Simulation summary

Compound & Symmetry & Case & Method & Remark & Defect formation energy [eV] \\
\hline
FeCo2S4 & I41/amd & neutral V_Co, supercell size: 28 atoms, reference: pure elements & rMS-RPBEl & doubtful: it includes the strain energy of another functional's geometry & 1.73 \\